First-principles data

Calculations on Al7Cu3Ru4 (P4/mmm) with rev-vdW-DF2 yield a N(E) within ~0.4 eV of E_F of 0.358 states/eV per atom.
Calculations on Al2GaZr (I4/mmm) with HSE06 yield a N(E) within ~0.4 eV of E_F of 0.258 states/eV per atom.
Calculations on Sn substituting for Al (site 2 of 8) in Zr3NbAl12 (P4mm) (1 in 24) with PBEsol yield a N(E) within ~0.4 eV of E_F of 0.335 states/eV per atom.
With PBEsol, we obtain for Ni7V6 (R-3m) a N(E) within ~0.4 eV of E_F of 1.241 states/eV per atom, a spin polarization ratio near the Fermi energy of 1.62 % and a largest atomic spin magnetic moment of 0.930 Bohr magnetons.
With HSE06, we obtain for Sn substituting for Bi in Sc2PBi (P63/mmc) (1 in 8) a N(E) within ~0.4 eV of E_F of 0.360 states/eV per atom.
Calculations on a neutral Ta-site vacancy (site 1 of 5) in Ta7HfC8 (P2/m) (calculated in a cell of 32 atoms) with r2SCAN+SOC yield a N(E) within ~0.4 eV of E_F of 0.271 states/eV per atom.
With HSE12s, we obtain for Al-site Sn (site 1 of 4) in Al4Cu5Ni (P3m1) (doped with 8.33% tin) (remark: doubtful: the cells may be in different spin or electronic states, so their differences needn't come from the stated change) a N(E) within ~0.4 eV of E_F of 0.259 states/eV per atom.
With MS-PBEl, we obtain for Co-site Ag (14-fold site) in Al5Ni2Co2Ru (Cm) (1 out of 6) a N(E) within ~0.4 eV of E_F of 0.271 states/eV per atom, a spin polarization ratio near the Fermi energy of 3.23 %, a net spin magnetisation per cell of 5.918 Bohr magnetons and a largest atomic spin magnetic moment of 1.113 Bohr magnetons.
Calculations on CuPSe (Pnma) with PBEsol yield a N(E) within ~0.4 eV of E_F of 0.224 states/eV per atom.
Calculations on CdPb3S4 (Pm-3m) with rev-vdW-DF2 yield a N(E) within ~0.4 eV of E_F of 0.128 states/eV per atom and a largest normal-mode wavenumber at the simulation cell's Brillouin-zone center of 148.9 cm⁻¹.
With PBEsol, we obtain for Co-site Si (6-fold site) in Co7Ti4Ge6 (Im-3m) (1 out of 14) a N(E) within ~0.4 eV of E_F of 0.883 states/eV per atom.
With PBEsol, we obtain for Pd8Fe2Sb (C2/m) a N(E) within ~0.4 eV of E_F of 0.726 states/eV per atom, a spin polarization ratio near the Fermi energy of -45.36 %, a modulus of rigidity (Hill average) of 55.02 GPa, a VRH Young's modulus of 150.0 GPa, a largest atomic spin magnetic moment of 3.220 Bohr magnetons and a ν_VRH of 0.363.
Calculations on a sheet of Mo2SeTe3 with r2SCAN yield a N(E) within ~0.4 eV of E_F of 0.245 states/eV per atom.
Calculations on a neutral Ga-site vacancy in Ga2Ba3Si2 (Immm) (calculated in a cell of 35 atoms) with PBEsol yield a N(E) within ~0.4 eV of E_F of 0.549 states/eV per atom.
Calculations on Ga2PtMg6 (P-62m) with LDA yield a N(E) within ~0.4 eV of E_F of 0.346 states/eV per atom.
With LDA, we obtain for Si-site As in Ga2LaSi2 (P-3m1) (1 out of 18) a N(E) within ~0.4 eV of E_F of 0.373 states/eV per atom.